Calculated properties

## Cs1 O8 S2 V1 (#147), neutral Li_i, 36 atoms per supercell, pure elements as reference
r²SCAN+D3(BJ) results
remark: doubtful: it includes the strain energy of another functional's geometry
formation enthalpy: -2.07 eV